1. tetragonal In2CuAgTe4 (space group I-42m, no. 121), under biaxial strain of +2% in the (001) plane, other dimensions fixed: N12 strain energy 6.422 meV atom⁻¹, mean in-plane stress (negative in compression) 1.706 GPa